At the r²SCAN+rVV10 with HSE06 band edges level, MgAg(110)/SrAl4O7(001) (remark: this method failed a lab check: a barrier's change between two metals on one substrate) shows an electron barrier of 1.41 eV and a hole barrier of 4.18 eV.
At the r²SCAN with HSE06 band edges level, TiSi on Si(001), with segregated O (remark: this method failed its lab check) shows an electron barrier of 0.47 eV and a hole barrier of 0.65 eV.
According to r²SCAN with HSE06 band edges, largely disordered AuBa on amorphous ZrO2 with 7 O/nm² between them (remark: a learned potential made the glass; doubtful) has a hole barrier of 3.731 eV.
According to r2SCAN meta-GGA, F interstitial at the interface between TiC(111) and 4H-SiC(000-1) (incorporated dose: 0.76x10^14 at/cm2) (remark: the reference site may not be converged; an idealized interface; this method failed its lab check on Si and Ge) has a segregation energy (from the interior of 4H-SiC) of -1.03 eV and a segregation energy (from the interior of TiC) of -0.19 eV.